DFT results

We ran SCAN+rVV10 on Ni3Sb4 (space group No. 12) (at 7.5 GPa) and found that its density of states within about 0.2 eV of the Fermi level is 0.440 states/eV per atom.